crystal	functional	remark	work function of the separated electrode [eV]	ideal work of separation with unrelaxed surfaces [J/m²]
largely disordered AlHf/a-Al₂O₃ interface, with 2 interfacial O atoms per nm²	DFT (r2SCAN)	a learned potential made the glass	3.780	2.743